Q: What does PET-MAD-S 1.6 (machine-learned potential) give for In2GeTe in #122 (+0.8% (001) biaxial strain) (remark: without LO-TO splitting)?
A: The maximum zone-center phonon frequency (no LO-TO splitting) is 240 cm⁻¹.

Task: estimate the GFN1-xTB (tight binding) result for MgTi2O4 in #227 (-1% [001] uniaxial strain) (remark: without LO-TO splitting).
Answer: maximum zone-center phonon frequency (no LO-TO splitting) 552 cm⁻¹

Q: What does rVV10 give for Sn2In2STe4 in P-3m1 (remark: without LO-TO splitting)?
A: The maximum zone-center phonon frequency (no LO-TO splitting) is 172 cm⁻¹.

Q: What does DFT (r2SCAN) give for W2TiSiC4 in P3m1 (remark: without LO-TO splitting)?
A: The maximum zone-center phonon frequency (no LO-TO splitting) is 731 cm⁻¹.